DFT results

At the HSE level, interstitial Si (Siᵢ) in β-Si₃N₄ (μ_tot(q = -3) = 1 μB, μ_tot(q = -4) = 0 μB, q = -4 in a metastable atomic configuration) (remark: an unsure charge correction) shows a mass-weighted displacement ΔQ between the charge states (-3/-4) of 0.98 amu^½ Å and a largest displacement of an atom between the charge states (-3/-4) of 0.07 Å.
At the DD-r²SCAN level, interstitial Al (Alᵢ) in Si-I (total spin moment of 1 μB in the +2 charge state and 0 μB in the +1 charge state) shows a mass-weighted displacement ΔQ between the charge states (+2/+1) of 0.27 amu^½ Å and a largest displacement of an atom between the charge states (+2/+1) of 0.01 Å.